Calculated properties

[HSE06] cubic AlGa6InN8 [F-43m, #216], neutral Al_Ga, 32-atom cell: computed maximum gap around the Fermi energy = 2.768 eV, computed HOMO-LUMO energy gap ΔEHL = 2.768 eV
[PBEsol] (001)-oriented tetragonal RhTi2 surface [I4/mmm, #139], 4.8 Å film: surface energy γ = 2.72 J m-2
[GFN1-xTB (tight binding)] trigonal Pt4Zr2S6AsSe5 [P3m1, #156], middle pair (remark: doubtful: it includes the strain energy of another functional's geometry): binding energy Eb of the defect pair (negative for attraction) = 0.445 eV
[MS1] (10-10)-oriented trigonal potassium bismuth sulfide surface [P-3m1, #164], 3.5 Å film (remark: doubtful: it includes the strain energy of another functional's geometry): surface energy γ = 0.50 J m-2
[HSE06] tetragonal In2CuAsS2 [I-4m2, #119], Cl_S, 1 in 10: computed maximum gap around the Fermi energy = 0.614 eV, computed HOMO-LUMO energy gap ΔEHL = 0.000 eV
[HSE06] (100)-oriented tetragonal Ti2Sr2As2OF2 surface [I4/mmm, #139], 4.0 Å film (remark: doubtful: this k-mesh is coarse for a metal): electron affinity χ = 2.83 eV
[vdW-DF-C09] rhombohedral BiNa2KBr6 [R3, #146], Li_Na (site 2 of 2), 1 in 6 (remark: doubtful: it includes the strain energy of another functional's geometry): ΔE_sub = 0.13 eV
[r2SCAN] monoclinic AlScN2 [Pm, #6], neutral Vac_Al (site 1 of 4), 32-atom cell, from the pure elements (remark: doubtful): E_form = 8.91 eV
[r2SCAN] Sr2CoReO6 [P21/c] (remark: not the ground state): computed energy gap = 0.00 eV
[r2SCAN] monoclinic AgPt2 [P21/m, #11]: density of states within about 0.4 eV of the Fermi energy = 0.933 states/eV per atom
[SevenNet-0 (machine-learned potential)] tetragonal RhWV2 [P4/mmm, #123] (remark: without LO-TO splitting): top zone-centre optical mode = 239 1/cm
[PBEsol] CaGeSeO6 [P312], (11-20) surface, 4.9 Å film: ionization energy = 6.57 eV
[LDA] Ra2ScPtO6 [Fm-3m], Ir substituting for Pt, 1 in 4 (remark: doubtful: it includes the strain energy of another functional's geometry): ΔE_sub = -1.37 eV
[PBEsol+DMFT] cubic Cr4CoCuS8 [F-43m, #216]: largest paramagnetic-state d-shell local moment at long times = 3.010 μ_B, maximum equal-time d-shell moment = 3.266 μ_B
[B1WC] monoclinic KAsSe2 [Cc, #9], Cl_Se (site 2 of 4), 1 in 16 (remark: doubtful): computed maximum gap around the Fermi energy = 1.151 eV, computed HOMO-LUMO energy gap ΔEHL = 1.151 eV
[PBEsol] triclinic BiMnAsO5 [P-1, #2], Al_Mn, 1 in 4 (remark: doubtful: the moment doesn't fit the electron count, so bands are partly filled on this k-mesh): net spin magnetization integrated over the cell = 4.667 μ_B, maximum atom-resolved spin moment = 4.180 μ_B
[r2SCAN] monoclinic SnGe3Si6 [Cm, #8], neutral Vac_Si (site 5 of 6), 30-atom cell (remark: doubtful): net spin magnetization integrated over the cell = 0.222 μ_B, maximum atom-resolved spin moment = 0.041 μ_B
[HSE06] (010)-oriented orthorhombic thallium fluoride surface [Pmmn, #59], 4.4 Å film: ionization energy = 6.72 eV
[DD-r2SCANH] orthorhombic Pb2Cs4Cl4I3Br [Amm2, #38] (remark: doubtful: differences from other cells or methods may come from unequal k-meshes, smearings or other settings): computed energy gap = 4.36 eV
[optPBE-vdW] Nb2AuC [R3m], (11-20) surface, 9.4 Å film: work function φ = 3.73 eV
[PBEsol+DMFT] V3Sn5Ge [C2]: largest paramagnetic-state d-shell local moment at long times = 0.822 μ_B, maximum equal-time d-shell moment = 2.192 μ_B, effective mass enhancement = 1.732
[r2SCAN+SOC] rhombohedral Ag3BaTe3 [R-3, #148]: density of states within about 0.4 eV of the Fermi energy = 0.550 states/eV per atom
[SOGGA] tetragonal Pd3Pt2 [I4/mmm, #139]: density of states within about 0.4 eV of the Fermi energy = 1.667 states/eV per atom
[HSEsol] (0001)-oriented hexagonal AlCuMg2 surface [P63/mmc, #194], 12.6 Å film: density of states within about 0.2 eV of the Fermi energy = 0.294 states/eV per atom
[r2SCAN] tetragonal HfCoFeSi2 [I-4m2, #119]: density of states within about 0.2 eV of the Fermi energy = 0.443 states/eV per atom
[MACE-MPA-0 (machine-learned potential)] orthorhombic NiPt4Co2Fe3 [Pmm2, #25]: G_VRH = 88.02 GPa, Hill Young's modulus EH = 231.3 GPa, isotropic Poisson ratio (VRH) = 0.314, aggregate compressional wave velocity VP = 4.828 km s⁻¹, transverse sound velocity vt of the polycrystalline aggregate = 2.514 km s⁻¹, elastic Debye temperature θD = 352.5 K
[r2SCAN] tetragonal Zr3Si2 [P4/mbm, #127]: crystal density = 5.850 g/cc, average nearest-neighbor distance = 2.650 Å, unit-cell edge length a = 7.104 Å, cell length c = 3.710 Å, mean separation ⟨d⟩ between zirconium and its 4 closest neighbors = 2.805 Å [expt.: density 5.86 g/cm³ (D5_a tetragonal), a = 7.081 Å (U3Si2 type)]
[PBEsol] tetragonal ZrNaRb2OF5 [I4mm, #107] (remark: doubtful): reciprocal of the direction-averaged inverse hole effective mass = 4.315 m_0
[HSE06] Zr3Hf2S7Se3, freestanding sheet: unit-cell edge length a = 3.705 Å, cell parameter along the b axis = 32.02 Å, z_max − z_min of the atomic positions = 3.291 Å
[HSE06] Sn2NbS6, neutral S_Sn in a sheet, 27-atom cell: density of states within about 0.4 eV of the Fermi energy = 0.204 states/eV per atom
[MS1] Ir5Co [Pm]: density of states within about 0.4 eV of the Fermi energy = 1.042 states/eV per atom, spin polarization P close to the Fermi level = 9.60 %, maximum atom-resolved spin moment = 1.912 μ_B
[r2SCAN] (11-20)-oriented hexagonal BiInNi3 surface [P-6m2, #187], 4.3 Å film: surface energy γ = 0.76 J m-2